DFT results

Within rVV10, rhombohedral magnesium nickel oxide MgNiO3 (0001) (space group R-3) (4.5 Å film) is found to have an electron affinity χ of 3.10 eV. Within LDA, rhombohedral potassium silver fluoride KAgF6 (11-20) (space group R-3m) (11.5 Å film) is found to have an electron affinity χ of 8.51 eV. orthorhombic Pb2SeTe (010) (space group Pmn21) (12.6 Å film) was studied in LDA (remark: doubtful: the cell's symmetry or starting geometry may have kept it from a lower structure), where its electron affinity χ equals 4.11 eV. Within GGA-PBEsol, monoclinic barium silver bismuth sulfide BaAgBiS3 (010) (space group P21/m) (8.2 Å film) is found to have an electron affinity χ of 3.32 eV. Within AM05, tetragonal Tl2MgSiSe4 (100) (space group I-42m) (4.0 Å film) is found to have an electron affinity χ of 4.56 eV. Within HSE12+SOC, the (110) surface of BaSiF6 (space group Fm-3m) (9.0 Å film) is found to have an electron affinity χ of 1.97 eV. monoclinic tin zinc oxide SnZnO2 (010) (space group Pm) (15.3 Å film) was studied in vdW-DF2, where its electron affinity χ equals 3.60 eV. Within GGA-PBEsol, a neutral Se vacancy (next to 3 Al) in a sheet of InAlSe3 (45-atom cell) (remark: doubtful) is found to have an electron affinity χ of 5.76 eV. Within PBEsol+D3(BJ), antifluorite lithium sulfide (110) (space group Fm-3m) (16.1 Å film) is found to have an electron affinity χ of 2.06 eV. Within r²SCAN+D3(BJ), a free-standing 2D crystal of monoclinic ZrHf2Se4Te2 (space group Cm) (2 layers) is found to have an electron affinity χ of 4.93 eV. monoclinic TlThTe2Br (001) (space group P21/m) (9.1 Å film) was studied in HSE, where its electron affinity χ equals 3.81 eV. tetragonal AgLaOSe (100) (space group P4/nmm) (4.1 Å film) was studied in HSE, where its electron affinity χ equals 2.95 eV. The (010) surface of Cu2GeS3 (space group Cmc21) (9.6 Å film) was studied in GGA-PBEsol, where its electron affinity χ equals 4.48 eV. Within GGA-PBEsol, a free-standing 2D crystal of PtSn2S5Se (remark: doubtful) is found to have an electron affinity χ of 4.73 eV. Within GGA-PBEsol, the (110) surface of SrV2O6 (space group C2/m) (10.0 Å film) (remark: doubtful: this method may have relaxed the cell to another structure than the given one) is found to have an electron affinity χ of 4.09 eV. monoclinic Cd2Pb2S3Te (010) (space group Cm) (6.1 Å film) was studied in HSE, where its electron affinity χ equals 3.25 eV. Within GGA-PBEsol, orthorhombic Si2GeSn (010) (space group Fmm2) (4.8 Å film, hydrogen-capped) is found to have an electron affinity χ of 3.91 eV. A free-standing 2D crystal of Ge2SeTe (under +0.75% of biaxial strain in its plane) was studied in LDA (remark: doubtful), where its electron affinity χ equals 3.85 eV. Within optB88-vdW, monoclinic KHO (010) (space group P21/c) (3.9 Å film) is found to have an electron affinity χ of 0.51 eV. tetragonal K3OBr (100) (space group P4/mbm) (10.9 Å film) was studied in GGA-PBEsol, where its electron affinity χ equals 0.96 eV. A free-standing 2D crystal of monoclinic tellurium trioxide (space group C2/m) (1 layer) was studied in optB88-vdW, where its electron affinity χ equals 6.54 eV. Within r²SCAN+D3(BJ), a free-standing 2D crystal of monoclinic lithium scandium iodide LiScI4 (space group C2/m) (2 layers) is found to have an electron affinity χ of 4.54 eV. rhombohedral indium bismuth telluride InBiTe2 (11-20) (space group R-3m) (9.0 Å film) was studied in LAK, where its electron affinity χ equals 3.76 eV. Within HSE, the (001) surface of RbHgBr3 (space group C2/m) (20.4 Å film) is found to have an electron affinity χ of 3.55 eV. The (001) surface of AmI2 (space group P21/c) (7.6 Å film) was studied in HISS, where its electron affinity χ equals 3.71 eV. Within HSE, the (100) surface of Cs2PdI2Cl4 (space group I4/mmm) (8.0 Å film) is found to have an electron affinity χ of 4.23 eV. Within r²SCAN, the (0001) surface of SnGe (space group P63/mmc) (14.1 Å film, hydrogen-capped) is found to have an electron affinity χ of 4.41 eV. The (010) surface of K2ThAu2Te4 (space group C2/m) (9.1 Å film) was studied in MS-B86bl, where its electron affinity χ equals 3.19 eV. tetragonal beryllium silver iodide BeAg2I4 (101) (space group I-42m) (5.6 Å film) was studied in LDA, where its electron affinity χ equals 3.30 eV. orthorhombic rubidium nickel antimonide Rb2NiSb2 (100) (space group Cmcm) (14.7 Å film) was studied in vdW-DF3-opt1, where its electron affinity χ equals 2.75 eV. Within GGA-PBEsol, monoclinic MgSbSe2I (100) (space group C2/m) (13.2 Å film) is found to have an electron affinity χ of 4.56 eV. Within LDA, orthorhombic indium cadmium bromide InCdBr3 (010) (space group Pnma) (8.1 Å film) is found to have an electron affinity χ of 3.41 eV.